First-principles data

Compound	Symmetry	Case	Functional	Result
Pb₆S₅Se	P2/m	-	BLYP	calculated direct band gap 0.611 eV
SnGeSe4	I-4	neutral Ge vacancy, under +0.8% of biaxial strain in the (001) plane, 30-atom cell, from the pure elements	PET-MAD-S 1.6 (machine-learned potential)	formation energy 2.11 eV